Computed values

## missing oxygen atom in amorphous In-Zn oxide with an In-to-Zn atomic ratio of 2:1, site mean
HSE results
remark: a learned potential made the glass; not checked against measurements
minimum single-hop barrier for vacancy migration, q = +2: 0.64 eV

## dissociation of adsorbed NH3 into adsorbed NH2 and H on O-precovered Mo(110) (8.0 O atoms per nm²), 1.12 nm² surface supercell
RPBE//rev-vdW-DF2 results
remark: any barrier to entering the layer is left out
transition-state level on the energy profile, with the gas-phase reactant as zero: 0.53 eV